DFT results

We ran r²SCAN on orthorhombic Pd2RhY5 in Pbam, #55 and found that its ε2^inter(3 eV) is 10 and its ε2^inter(5 eV) is 5.9. When cubic Br6NbRb in F-43m, #216 is calculated with r²SCAN + SOC, the ΔSO is 0.27 eV, the VB spin splitting is 0.00 meV and the SOC-induced conduction-band spin splitting is 0.00 meV. We ran r²SCAN on tetragonal Fe4Hf3Nb in P4/mmm, #123 and found that its elastic constant C11 is 311 GPa, its elastic constant C12 is 87.3 GPa, its elastic constant C13 is 93.2 GPa, its elastic constant C33 is 295 GPa, its elastic constant C44 is 56.7 GPa and its elastic constant C66 is 59.9 GPa. When cubic Ni4PdW in F-43m, #216 is calculated with r²SCAN, the magnetic polarization J is 0.13 T and the spin polarization at the Fermi level is -3 %. When cubic FeGa12Ho4 in Im-3m, #229 is calculated with r²SCAN, the volume-normalized absorption cross section of a small nanosphere in water (400–700 nm) is 11 μm²/μm³ and the volume-normalized absorption cross section of a small nanosphere in water (700–1350 nm) is 3.7 μm²/μm³. We ran r²SCAN on tetragonal Al2MgPd9 in P4/mmm, #123 and found that its ε2^inter(3 eV) is 11 and its ε2^inter(5 eV) is 5.0. When triclinic Cr4F11O in P-1, #2 is calculated with r²SCAN+U, the electron effective mass at 3° from the normal to the ac plane is 13 m₀ and the electron effective mass along a direction 2° from [100] is 23 m₀. When FePdAu in I4mm is calculated with r²SCAN, the shortest Fe–Pd bond length is 2.63 Å and the shortest Fe–Au bond length is 2.74 Å. We ran r²SCAN on orthorhombic Ge2SeY3 in Immm, #71 and found that its dip position in the reflection spectrum is 490 nm and its dip reflectivity R_dip is 30 %. When monoclinic HfLa2P4Y in P2/m, #10 is calculated with r²SCAN, the unscreened intraband plasma energy is 3.77 eV, the minimum unscreened plasma energy over polarizations is 3.72 eV, the lowest plasmon frequency is 1.02 eV, the width of the transparency window above the plasmon is 0.17 eV, the total solar absorptance of an opaque surface is 62 % and the visible transmittance T_vis at a film thickness of 10 nm is 39 %. We ran r²SCAN on AgAu4In in C2/m and found that its ωp is 7.87 eV, its root-mean-square Fermi velocity is 12.4 ×10⁵ m/s, its electrical resistivity times electron MFP is 10.1 ×10⁻¹⁶ Ω m², its smallest principal plasma frequency is 7.46 eV, its maximum plasma frequency is 8.16 eV and its ρλ product along the best axis is 9.69 ×10⁻¹⁶ Ω m². We ran r²SCAN+rVV10 on monoclinic rhodium triammine trichloride in P2_1/m, #11 and found that its calculated direct band gap is 2.95 eV. When tetragonal Ag2Au4Sr in I4/mmm, #139 is calculated with r²SCAN, the N_4d(EF) of Sr in states/(eV·Sr atom) is 0.36, the N_4d(EF) of Ag in states/(eV·Ag atom) is 0.080 and the N_5d(EF) of Au in states/(eV·Au atom) is 0.064. We ran r²SCAN+rVV10 on orthorhombic CuPuRbTe3 in Cmcm, #63 and found that its occupied Pu 5f band center relative to the valence band maximum is -1.32 eV, its Te 5s orbital occupancy per atom is 1.7, its occupied Te 5s band center relative to the valence band maximum is -10.48 eV, its Te 5p orbital occupancy per atom is 4.5 and its occupied Te 5p band center relative to the valence band maximum is -2.04 eV. When tetragonal CaInLa2O in P4/mmm, #123 is calculated with r²SCAN+rVV10, the reflectance at a wavelength of 450 nm is 48 %, the reflectance at a wavelength of 550 nm is 50 %, the reflectance at a wavelength of 633 nm is 54 % and the reflectance at a wavelength of 650 nm is 53 %. We ran r²SCAN on cubic Mg6O8Zr in Fm-3m, #225 and found that its average QTAIM charge of Mg is 1.75 e, its average QTAIM charge of Zr is 2.54 e and its average QTAIM charge of O is -1.63 e. When cubic CuLaZn2 in F-43m, #216 is calculated with r²SCAN, the reflectance at a wavelength of 450 nm is 51 %, the reflectance at a wavelength of 550 nm is 62 %, the reflectance at a wavelength of 633 nm is 69 % and the reflectance at a wavelength of 650 nm is 70 %. We ran r²SCAN on tetragonal Cu3F10K4 in I4/mmm, #139 and found that its volume per atom is 13.8 Å3/atom. We ran r²SCAN on hexagonal B2CaCuPt6 in P6/mmm, #191 and found that its volume-normalized absorption cross section of a small nanosphere in water (400–700 nm) is 18 μm²/μm³ and its volume-normalized absorption cross section of a small nanosphere in water (700–1350 nm) is 3.9 μm²/μm³. When triclinic Am2CoO14S2Te2 in P-1, #2 is calculated with HSE, the largest absolute integrated magnetization in any Am atomic sphere is 5.46 μB and the largest absolute integrated magnetization in any Co atomic sphere is 2.63 μB. When the 193Ir Mössbauer spectrum of Fe4NiIr in P21/m is calculated with r²SCAN, the Ir Mössbauer isomer shift with respect to iridium metal is 0.46 mm/s. We ran r²SCAN+rVV10 on monoclinic Rb3S3Sc in C2/m, #12 and found that its energy separation between the two highest valence bands is 0.00 eV. We ran r²SCAN on cubic Al2Ca6FN in Fm-3m, #225 and found that its calculated energy gap is 0.00 eV. We ran r²SCAN on monoclinic GeNb2O6 in Cc, #9 and found that its pressure coefficient of the band gap dE_g/dP is -3.9 meV/GPa, its calculated band gap volume deformation potential is 0.42 eV, its calculated volume deformation potential of the minimum direct band gap is 0.18 eV and its hydrostatic bulk modulus is 109 GPa.